Computed values

When NbMo₂SSe₅ (Cm, No. 8) is calculated with rev-vdW-DF2, the V/N is 20.3 Å³ per atom.

When TiMoAlN (P6₃mc, No. 186) is calculated with hybrid DFT (HSE06), the mean density of states in a window of roughly ±0.4 eV centred on EF is 0.448 states/eV per atom.

We ran MACE-MPA-0 (machine-learned potential) on CuAl₃(11-20) (R-3m, No. 166) (film 5.6 angstroms in thickness) and found that its surface energy per unit area is 0.95 J/m².

We ran MS0 on Nb₂Te₃(110) (P2₁/m, No. 11) (film 9.5 angstroms in thickness) and found that its theoretical electronic band gap is 0.20 eV.

When neutral Pd on the Te site (Pd_{Te}) (next to 1 Pd, 2 Pt and 1 Se) in PtPdTe₂Se₂ (Pc, No. 7) (24-atom host supercell, chemical potentials taken from the elemental phases) is calculated with optB86b-vdW (remark: doubtful: it includes the strain energy of another functional's geometry), the E_form is 0.97 eV.

When neutral O at an interstitial site (Oᵢ) in TaNb₁₅ (Cmmm, No. 65) (supercell of 32 atoms, under niobium-rich conditions) is calculated with DFT (r2SCAN), the E_form is -4.29 eV.

When Ba₃MnSb₂O₆ (P-3m1, No. 164) is calculated with DFT (r2SCAN), the second-order elastic constant C13 is 29.64 GPa, the second-order elastic constant C33 is 168.8 GPa, the second-order elastic constant C44 is 37.02 GPa, the maximum atom-resolved spin moment is 4.253 μ_B, the Poisson's ratio (Hill) is 0.247 and the longitudinal wave speed cL in a polycrystal is 4.650 km s⁻¹.

When Sc₃Au₂Cu(101) (P4/mmm, No. 123) (film 6.3 angstroms in thickness) is calculated with r2SCAN+SOC (remark: doubtful: it includes the strain energy of another functional's geometry), the surface energy per unit area is 1.54 J/m².

We ran DFT (r2SCAN) on a neutral Ga vacancy (site 5 of 6) in Ga6Al2AsSb7 (P3m1) (48-atom cell) and found that its mean radial shift ⟨Δr⟩ of the defect's first neighbours (negative if inward) is -0.273 angstrom and its max. displacement of host atoms is 0.305 angstrom.

When Sn substituting for Si (Sn_{Si}) in wurtzite-stannite Cu₂HgSiSe₄ (1/4 substitution) is calculated with hybrid DFT (HSE06), the theoretical maximum bandgap in the neighbourhood of the Fermi energy is 0.894 eV and the theoretical highest occupied to lowest unoccupied eigenvalue gap is 0.894 eV.

When a neutral Cu vacancy (next to 6 Al and 6 Cu) in Ag2Cu2Al3 (R3m) (28-atom cell) is calculated with DFT (r2SCAN), the mean radial shift ⟨Δr⟩ of the defect's first neighbours (negative if inward) is -0.019 angstrom and the max. displacement of host atoms is 0.068 angstrom.

We ran hybrid DFT (HSE06) on Y₂IrNi(010) (Amm2, No. 38) (film 3.9 angstroms in thickness) and found that its mean density of states in a window of roughly ±0.2 eV centred on EF is 0.499 states/eV per atom.

We ran HISS+SOC on La₃AuS₆(110) (P-1, No. 2) (film 14.2 angstroms in thickness) (remark: doubtful: the cells may differ in a second way, such as a distortion that only some of them made, so their differences needn't come from the stated change) and found that its electron affinity (EA) is 4.44 eV.

We ran r2SCAN+rVV10 on W₄ZrTiMo₂S₁₆ (Amm2, No. 38) and found that its ΔEf is -1.07 eV per atom.

We ran HSE06+D3(BJ) on a sheet of W2SeTe3 (Pm) (2 layers) (remark: doubtful) and found that its WF is 4.47 eV.

When Pd₃Se₂(100) (Cmcm, No. 63) (film 5.4 angstroms in thickness) is calculated with r2SCAN+SOC (remark: doubtful: it includes the strain energy of another functional's geometry), the surface energy per unit area is 0.60 J/m².

We ran BEEF-vdW on gamma2-Mn₅Al₈ (R3m, No. 160) and found that its mean density of states in a window of roughly ±0.4 eV centred on EF is 0.751 states/eV per atom, its spin polarisation in the vicinity of the Fermi level is -8.83 % and its maximum atom-resolved spin moment is 2.542 μ_B.

When neutral Co on the Mn site (Co_{Mn}) in MnCo₂Sn (P4/mmm, No. 123) (32-atom supercell) is calculated with PBEsol+DMFT, the largest screened d-shell local moment in the paramagnetic phase is 3.626 μ_B and the largest instantaneous d-electron local moment is 3.763 μ_B.

When SrIr4Ga2Ge4 (I-42m) is calculated with DFT (r2SCAN), the V/N is 18.1 Å³ per atom.

When Pt4In7Fe (Fd-3m) (far pair) is calculated with DFT (r2SCAN) (remark: doubtful), the spin polarisation in the vicinity of the Fermi level is -21.54 %.

We ran DFT (PBEsol) on the neutral Pd vacancy (V_{Pd}) in ScPdGa₄ (P2₁/m, No. 11) (24-atom host supercell, chemical potentials taken from the elemental phases) and found that its E_form is 1.62 eV.

When CaRuIrSi2 (I-4m2) is calculated with r2SCAN+SOC, the mean density of states in a window of roughly ±0.4 eV centred on EF is 0.403 states/eV per atom.

We ran vdW-DF2 on Au₆CuAl₂(001) (Fmmm, No. 69) (film 12.4 angstroms in thickness) (remark: doubtful) and found that its mean density of states in a window of roughly ±0.2 eV centred on EF is 0.322 states/eV per atom.

We ran r2SCAN+rVV10 on the neutral Ti vacancy (V_{Ti}) (13-fold site) in Ti₄FeZn (P4/mmm, No. 123) (24-atom supercell) and found that its mean density of states in a window of roughly ±0.4 eV centred on EF is 0.930 states/eV per atom.

When neutral Cu on the Ti site (Cu_{Ti}) (next to 5 Al, 7 Cu and 4 Ti) in TiCuAl (Amm2, No. 38) (36-atom host supercell, chemical potentials taken from the elemental phases) is calculated with r2SCAN+D3(BJ)-ATM, the E_form is 1.26 eV.

When Zr substituting for La (Zr_{La}) in LaY₂AlC (P2/m, No. 10) (1/6 substitution) is calculated with DFT (PBEsol), the mean density of states in a window of roughly ±0.4 eV centred on EF is 0.528 states/eV per atom.

When Ti₄Al₃(0001) (P6₃/m, No. 176) (film 9.0 angstroms in thickness) is calculated with DFT (PBEsol), the surface energy per unit area is 1.92 J/m².

When BaCuBiAs(100) (P4/nmm, No. 129) (film 6.5 angstroms in thickness) is calculated with SevenNet-0 (machine-learned potential), the surface energy per unit area is 0.37 J/m².

When Ga2Al2PSbAs2 (Pm) is calculated with DFT (r2SCAN) (remark: doubtful), the directionally averaged hole effective mass (harmonic mean) is 0.329 m_0.

When Zr₂Ni₂GeSb (I-42d, No. 122) is calculated with hybrid DFT (HSE06) (remark: doubtful: it includes the strain energy of another functional's geometry), the ΔEf is -0.83 eV per atom.

We ran hybrid DFT (HSE06) on As substituting for Si (As_{Si}) (site 3 of 3) in PtPdSi (Pm, No. 6) (1/12 substitution) and found that its mean density of states in a window of roughly ±0.4 eV centred on EF is 0.133 states/eV per atom.

When CrGa₂Sb₂(010) (Ibam, No. 72) (film 5.8 angstroms in thickness) is calculated with DFT (LDA), the net magnetic moment μ is 0.39 Bohr magnetons per atom.